| Compound | Space group | Case | Method | Remark | Result | expt. |
|---|---|---|---|---|---|---|
| Hf₂NbO₈Zr | P4̄m2 | biaxial ε∥ = +1.2%, (001) plane | LDA | doubtful: the average over energy may be far from the value at the Fermi level itself, and can even change the other way | near-Fermi-level density of states (DOS, window half-width ≈ 0.4 eV) 0.254 states/eV per atom | - |
| Ge2SiN4 | I-42d | +1.5% uniaxial strain along [100] | MACE-MPA-0+D3(BJ) (machine-learned potential) | - | elastic strain energy 1.430 meV atom⁻¹; uniaxial stress (tension positive) 2.835 GPa | - |
| ordered Sn₀.₅Si₀.₅O₂ | P6̄m2 | - | r2SCAN | doubtful: it includes the strain energy of another functional's geometry | ΔHf -2.18 eV atom⁻¹ | - |
| HfNb₃O₈ | Pmmm | - | MACE-MPA-0 (machine-learned potential) | without LO-TO splitting | top zone-centre optical mode 627 cm⁻¹ | - |
| AgPt₂Zn | Pmmm | - | PBEsol | - | incompressibility 195 GPa | - |
| BaHfO₇Ti₂ | Imma | at a pressure of 16 GPa | MACE-MPA-0 (machine-learned potential) | - | average volume per atom 11.7 Å³/atom | - |
| As₂B₃GaN₂ | Pmm2 | - | LDA | doubtful: it includes the strain energy of another functional's geometry | ΔHf 0.10 eV atom⁻¹ | - |
| PbS₂Sn | R3̄m | same cell size and shape as PbSnSe₂ | HSE06@PBE | - | calculated band gap Eg 0.51 eV | unstrained PbS2Sn (Pnma): optical gap 1.05 eV |
| ordered Mg₀.₆₂₅Cd₀.₃₇₅S | Cmm2 | - | PET-MAD-S 1.6 (machine-learned potential) | - | incompressibility 59 GPa | - |
| CaClMgN | I4̄m2 | - | mBJ | - | electron effective mass m* 0.33 m₀ | - |
| MgZnO2 | P3m1 | P3m1 order with 17% unlike pairs | WC | doubtful: it includes the strain energy of another functional's geometry | configurational energy relative to the ordered P3m1 structure containing 33% unlike pairs 2.352 meV atom⁻¹ | - |
| CoNiSi₄ | P4/mmm | biaxial ε∥ = -1.5%, (001) plane | PBEsol | - | near-Fermi-level density of states (DOS, window half-width ≈ 0.2 eV) 0.186 states/eV per atom; average in-plane stress (tensile positive) -3.413 GPa | - |